First-principles data

Within DD-RSH-CAM with spin-orbit coupling, YScO2(O2) [Cm] is found to have a computed band gap of 6.96 eV.
CaH4As2O8 [P-1] was studied in r2SCAN+rVV10, where its magnetization M equals 0.00 μ_B/atom.
Ca2ZrTiSi2O10 [P-1] was studied in hybrid DFT (HSE06), where its computed direct gap Eg^dir equals 5.05 eV.
Within r2SCAN+rVV10, Li2BeI4 [I-42m] is found to have a volume of 32.9 Å3/atom.